First-principles data

HfVS3Te (P3m1, trigonal) by r²SCAN+rVV10 => D(E) averaged from about 0.2 eV below to about 0.2 eV above E_F 0.398 states/eV per atom, spin polarization around the Fermi energy 76.19 %, largest local spin magnetic moment μ_spin 1.533 μ_B